Calculations on aluminum-site hafnium next to aluminum-site scandium in wurtzite AlN (space group P6₃mc) (in its lowest form at each charge) with hybrid DFT (HSE06) (remark: not checked against measurements) yield a min eig(P_ij), elastic dipole tensor, q = +1, E_F − E_VBM = 0 (positive for expansion) of 18.0 eV, a middle of the three eigenvalues of the elastic dipole P, charge state q = +1, Fermi level pinned at the VBM, P > 0 for expansion of 20.0 eV and a P_1 in the +1 charge state for E_F = E_v (elastic dipole principal values ordered P_1 ≥ P_2 ≥ P_3, positive for dilatation of the crystal) of 20.8 eV.

Calculations on hafnium-site silicon next to hafnium-site tin in baddeleyite-type HfO₂ (in its lowest form at each charge) with DD-r2SCAN (remark: not checked against measurements) yield a min eig(P_ij), elastic dipole tensor, q = -2, E_F − E_VBM = 0 (positive for expansion) of 0.3 eV, a middle of the three eigenvalues of the elastic dipole P, charge state q = -2, Fermi level pinned at the VBM, P > 0 for expansion of 19.6 eV and a P_1 in the -2 charge state for E_F = E_v (elastic dipole principal values ordered P_1 ≥ P_2 ≥ P_3, positive for dilatation of the crystal) of 27.9 eV.